Simulation summary

Crystal	System	Theory	Remark	Result
a-InGaZnO (In:Ga:Zn = 4:2:3)	O atom (neighbours Ga at 1.86 Å (which has 4 O), Ga at 1.88 Å (5 O), Zn at 2.04 Å (5 O), Ga at 2.31 Å (5 O)), quenched structure 6, no defects, broadening of 1 eV, energy axis shifted so the ZnO peak matches experiment	r2SCAN with half a core hole	such values missed their lab check; a learned potential made the glass	oxygen K-edge photoabsorption onset (defined by σ reaching 0.25 Mb) 533.00 eV; absorption-weighted mean photon energy ⟨E⟩ at the O K edge from 528 to 548 eV 539.37 eV; position of the 1st of 2 absorption peaks at the O K edge 535.9 eV; energy of the 2nd of 2 maxima in the oxygen K-edge X-ray absorption spectrum 539.6 eV
amorphous In-Ga oxide (In:Ga = 1:5)	O atom (neighbours Ga at 1.82 Å (which has 4 O), Ga at 1.96 Å (5 O), In at 2.04 Å (5 O)), defect-free, quenched sample 3, 1 eV broadening, energy scale calibrated to ZnO's measured peak	LAK with a full core hole on r2SCAN geometries	such values missed their lab check; a learned potential made the glass	oxygen K-edge photoabsorption onset (defined by σ reaching 0.25 Mb) 532.07 eV; absorption-weighted mean photon energy ⟨E⟩ at the O K edge from 528 to 548 eV 538.91 eV; position of the 1st of 2 absorption peaks at the O K edge 534.8 eV; energy of the 2nd of 2 maxima in the oxygen K-edge X-ray absorption spectrum 539.5 eV
amorphous In-Zn-O with In:Zn = 1:2	mean spectrum of 8 random O atoms, quenched structure 6, no defects, broadening of 1 eV, energy axis shifted so the ZnO peak matches experiment	LAK with a full core hole on r2SCAN geometries	such values missed their lab check; a learned potential made the glass	oxygen K-edge photoabsorption onset (defined by σ reaching 0.25 Mb) 531.64 eV; absorption-weighted mean photon energy ⟨E⟩ at the O K edge from 528 to 548 eV 538.34 eV; position of the 1st of 2 absorption peaks at the O K edge 533.8 eV; energy of the 2nd of 2 maxima in the oxygen K-edge X-ray absorption spectrum 537.5 eV
a-InGaZnO (In:Ga:Zn = 1:3:2)	O atom (neighbours Ga at 1.80 Å (which has 4 O), Zn at 1.94 Å (4 O), Zn at 1.98 Å (4 O)), quenched structure 8, no defects, broadening of 1 eV, energy axis shifted so the ZnO peak matches experiment	LAK with a full core hole on r2SCAN geometries	such values missed their lab check; a learned potential made the glass	oxygen K-edge photoabsorption onset (defined by σ reaching 0.25 Mb) 532.04 eV; absorption-weighted mean photon energy ⟨E⟩ at the O K edge from 528 to 548 eV 538.37 eV; position of the 1st of 2 absorption peaks at the O K edge 535.3 eV; energy of the 2nd of 2 maxima in the oxygen K-edge X-ray absorption spectrum 542.2 eV
amorphous InGaZnO4 with a low mass density of 5.24 g cm⁻³	O atom (neighbours Ga at 1.82 Å (which has 5 O), Ga at 1.89 Å (4 O), In at 2.09 Å (5 O)), defect-free, quenched sample 7, rearranged to a lower-energy structure, broadened by 1 eV, energy axis aligned to the experimental ZnO peak	r2SCAN with half a core hole	such values missed their lab check; a learned potential made the glass	oxygen K-edge photoabsorption onset (defined by σ reaching 0.25 Mb) 532.52 eV; absorption-weighted mean photon energy ⟨E⟩ at the O K edge from 528 to 548 eV 539.34 eV; position of the 1st of 2 absorption peaks at the O K edge 535.3 eV; energy of the 2nd of 2 maxima in the oxygen K-edge X-ray absorption spectrum 538.9 eV
a-InGaZnO (In:Ga:Zn = 3:2:1)	O atom (of a hydroxyl; neighbours Zn at 1.97 Å (which has 5 O), Zn at 2.16 Å (4 O), In at 2.22 Å (6 O); H at 0.984 Å; 0.98 Å from the defect) at interstitial H (charge +1; as a hydroxyl; nearest metals Zn at 2.4 Å, In at 2.5 Å, Zn at 2.5 Å, Ga at 2.6 Å and Zn at 2.7 Å), spectrum broadened by 1 eV, photon energies calibrated using the experimental ZnO peak	r2SCAN with a full core hole	such values missed their lab check; a learned potential made the glass	oxygen K-edge photoabsorption onset (defined by σ reaching 0.25 Mb) 533.74 eV; absorption-weighted mean photon energy ⟨E⟩ at the O K edge from 528 to 548 eV 539.38 eV; O K-edge XAS peak position (only peak) 537.8 eV
amorphous Ga-Zn oxide (Ga:Zn = 2:1)	O atom (neighbours Ga at 1.83 Å (which has 4 O), Ga at 1.85 Å (4 O), Zn at 1.97 Å (4 O)), defect-free, quenched sample 5, 1 eV broadening, energy scale calibrated to ZnO's measured peak	LAK with a full core hole on r2SCAN geometries	such values missed their lab check; a learned potential made the glass	oxygen K-edge photoabsorption onset (defined by σ reaching 0.25 Mb) 532.92 eV; absorption-weighted mean photon energy ⟨E⟩ at the O K edge from 528 to 548 eV 538.67 eV; position of the 1st of 2 absorption peaks at the O K edge 535.8 eV; energy of the 2nd of 2 maxima in the oxygen K-edge X-ray absorption spectrum 545.6 eV
amorphous Ga-Zn-O with Ga:Zn = 1:2	O atom (neighbours Zn at 1.85 Å (which has 3 O), Zn at 1.94 Å (4 O), Zn at 1.99 Å (5 O), Zn at 2.48 Å (5 O)), quenched structure 4, no defects, broadening of 1 eV, energy axis shifted so the ZnO peak matches experiment	r2SCAN with half a core hole	such values missed their lab check; a learned potential made the glass	oxygen K-edge photoabsorption onset (defined by σ reaching 0.25 Mb) 531.37 eV; absorption-weighted mean photon energy ⟨E⟩ at the O K edge from 528 to 548 eV 538.82 eV; position of the 1st of 3 absorption peaks at the O K edge 535.1 eV; energy of the 2nd of 3 maxima in the oxygen K-edge X-ray absorption spectrum 539.0 eV; energy position of peak 3 of 3 in the O K-edge absorption spectrum 542.0 eV
amorphous form of Ga2O3	O atom (neighbours Ga at 1.90 Å (which has 5 O), Ga at 1.90 Å (5 O), Ga at 1.95 Å (6 O)), quenched structure 8, no defects, broadening of 1 eV, energy axis shifted so the ZnO peak matches experiment	r2SCAN with a full core hole	such values missed their lab check; a learned potential made the glass	oxygen K-edge photoabsorption onset (defined by σ reaching 0.25 Mb) 532.36 eV; absorption-weighted mean photon energy ⟨E⟩ at the O K edge from 528 to 548 eV 539.24 eV; position of the 1st of 4 absorption peaks at the O K edge 533.9 eV; energy of the 2nd of 4 maxima in the oxygen K-edge X-ray absorption spectrum 536.9 eV; energy position of peak 3 of 4 in the O K-edge absorption spectrum 540.8 eV; position of the 4th of 4 absorption peaks at the O K edge 544.8 eV
amorphous In-Ga-O with In:Ga = 2:1	O atom (neighbours Ga at 1.91 Å (which has 6 O), Ga at 1.93 Å (5 O), In at 2.16 Å (5 O)), quenched structure 2, no defects, broadening of 1 eV, energy axis shifted so the ZnO peak matches experiment	LAK with a full core hole on r2SCAN geometries	such values missed their lab check; a learned potential made the glass	oxygen K-edge photoabsorption onset (defined by σ reaching 0.25 Mb) 531.96 eV; absorption-weighted mean photon energy ⟨E⟩ at the O K edge from 528 to 548 eV 538.99 eV; position of the 1st of 2 absorption peaks at the O K edge 534.0 eV; energy of the 2nd of 2 maxima in the oxygen K-edge X-ray absorption spectrum 539.5 eV
amorphous In-Ga-O with In:Ga = 3:1	O atom (of a hydroxyl; neighbours In at 2.18 Å (which has 6 O), In at 2.20 Å (5 O), In at 2.33 Å (6 O); H at 0.971 Å; 0.97 Å from the defect) at interstitial H (charge +1; as a hydroxyl; nearest metals In at 2.7 Å, In at 2.7 Å, In at 2.8 Å, Ga at 3.1 Å and In at 3.5 Å), spectrum broadened by 1 eV, photon energies calibrated using the experimental ZnO peak	r2SCAN with half a core hole	such values missed their lab check; a learned potential made the glass	oxygen K-edge photoabsorption onset (defined by σ reaching 0.25 Mb) 533.54 eV; absorption-weighted mean photon energy ⟨E⟩ at the O K edge from 528 to 548 eV 539.97 eV; position of the 1st of 4 absorption peaks at the O K edge 536.8 eV; energy of the 2nd of 4 maxima in the oxygen K-edge X-ray absorption spectrum 538.7 eV; energy position of peak 3 of 4 in the O K-edge absorption spectrum 542.1 eV; position of the 4th of 4 absorption peaks at the O K edge 547.4 eV
a-InGaZnO (In:Ga:Zn = 10:1:1)	O atom (neighbours In at 2.06 Å (which has 5 O), In at 2.09 Å (6 O), In at 2.09 Å (6 O); 2.95 Å from the defect) at an O vacancy (charge 0; the missing O was bonded to 4 In; nearest metals In at 1.7 Å, In at 2.0 Å, In at 2.5 Å, In at 2.9 Å and Zn at 3.7 Å), spectrum broadened by 1 eV, photon energies calibrated using the experimental ZnO peak	r2SCAN with a full core hole	such values missed their lab check; a learned potential made the glass	oxygen K-edge photoabsorption onset (defined by σ reaching 0.25 Mb) 531.39 eV; absorption-weighted mean photon energy ⟨E⟩ at the O K edge from 528 to 548 eV 538.04 eV; position of the 1st of 3 absorption peaks at the O K edge 533.9 eV; energy of the 2nd of 3 maxima in the oxygen K-edge X-ray absorption spectrum 537.1 eV; energy position of peak 3 of 3 in the O K-edge absorption spectrum 542.2 eV
a-InGaZnO (In:Ga:Zn = 2:1:3)	O atom (of those within 4 Å) whose 1s level changes most at an O vacancy (charge 0)	r2SCAN with a full core hole	such values missed their lab check; a learned potential made the glass; some sites may ionize in a larger cell; some sites include a lasting rearrangement of the glass	mean O K-edge NEXAFS onset of the 5 sites having 1 In, 1 Ga and 2 Zn as bonded neighbours (threshold of 0.25 Mb, spectra broadened by 1 eV and calibrated to the experimental peak of ZnO) 531.98 eV; O K-edge NEXAFS centroid position (528 to 548 eV, broadened by 1 eV, energy axis calibrated on the experimental ZnO peak, mean of 27 absorbing sites) 538.46 eV; normalized first moment of the O K-edge XAS over 528–548 eV (1 eV broadening, energy axis aligned to the experimental ZnO peak, lowest of 27 sites) 538.15 eV; max E_centroid across 27 sites for O K-edge XAS (528–548 eV, 1 eV broadening, calibrated on the measured ZnO peak) 539.09 eV; 1σ spread of the O K-edge absorption centroid over 27 sites 0.21 eV; site-averaged O K-edge NEXAFS centroid for the 3 atoms with a first coordination shell of 2 In and 1 Ga (528–548 eV window, 1 eV broadening, calibrated to the experimental peak position of ZnO) 538.35 eV
amorphous Ga-Zn-O with Ga:Zn = 5:1	O atom (neighbours Ga at 1.84 Å (which has 3 O), Ga at 1.86 Å (4 O), Zn at 1.87 Å (4 O); 2.96 Å from the defect) at an O vacancy (charge 0; the missing O was bonded to 3 Ga; nearest metals Ga at 1.5 Å, Ga at 1.6 Å, Ga at 2.2 Å, Ga at 3.4 Å and Ga at 3.7 Å), spectrum broadened by 1 eV, photon energies calibrated using the experimental ZnO peak	r2SCAN with a full core hole	such values missed their lab check; a learned potential made the glass	oxygen K-edge photoabsorption onset (defined by σ reaching 0.25 Mb) 532.90 eV; absorption-weighted mean photon energy ⟨E⟩ at the O K edge from 528 to 548 eV 538.86 eV; position of the 1st of 3 absorption peaks at the O K edge 535.2 eV; energy of the 2nd of 3 maxima in the oxygen K-edge X-ray absorption spectrum 537.2 eV; energy position of peak 3 of 3 in the O K-edge absorption spectrum 545.7 eV
amorphous In-Zn oxide (In:Zn = 1:5)	O atom (neighbours Zn at 1.91 Å (which has 4 O), Zn at 1.94 Å (4 O), Zn at 1.95 Å (4 O), Zn at 2.11 Å (4 O)), defect-free, quenched sample 4, 1 eV broadening, energy scale calibrated to ZnO's measured peak	r2SCAN with a full core hole	such values missed their lab check; a learned potential made the glass	oxygen K-edge photoabsorption onset (defined by σ reaching 0.25 Mb) 532.02 eV; absorption-weighted mean photon energy ⟨E⟩ at the O K edge from 528 to 548 eV 538.55 eV; position of the 1st of 2 absorption peaks at the O K edge 535.5 eV; energy of the 2nd of 2 maxima in the oxygen K-edge X-ray absorption spectrum 537.4 eV
amorphous In-Ga-O with In:Ga = 1:2	O atom (of a hydroxyl; neighbours In at 2.13 Å (which has 6 O), In at 2.17 Å (6 O); H at 0.980 Å; 0.98 Å from the defect) at interstitial H (charge +1; as a hydroxyl; nearest metals Ga at 2.4 Å, In at 2.5 Å, Ga at 2.6 Å, In at 2.7 Å and Ga at 2.8 Å), spectrum broadened by 1 eV, photon energies calibrated using the experimental ZnO peak	r2SCAN with a full core hole	such values missed their lab check; a learned potential made the glass	oxygen K-edge photoabsorption onset (defined by σ reaching 0.25 Mb) 533.07 eV; absorption-weighted mean photon energy ⟨E⟩ at the O K edge from 528 to 548 eV 539.09 eV; position of the 1st of 2 absorption peaks at the O K edge 536.0 eV; energy of the 2nd of 2 maxima in the oxygen K-edge X-ray absorption spectrum 538.8 eV